Simulation summary

According to HSE06, WMoTe4 (Cmm2) (remark: doubtful) has a hole eff. mass (directional harmonic avg.) of 0.681 m₀.
According to PET-OMAD-S (machine-learned potential), Ti4Ag4Cu4Al3Ga (P-43m, #215) has a mean atomic volume of 14.7 Å3/atom.